Calculated properties

hexagonal Ti<sub>6</sub>GeBi<sub>2</sub> (space group P-62m) / DFT-r2SCAN / ratio of absorption cross-section to particle volume for a small sphere suspended in water at wavelengths of 400 to 700 nm: 16 μm²/μm³ / ratio of absorption cross-section to particle volume for a small sphere suspended in water at wavelengths of 700 to 1350 nm: 4.1 μm²/μm³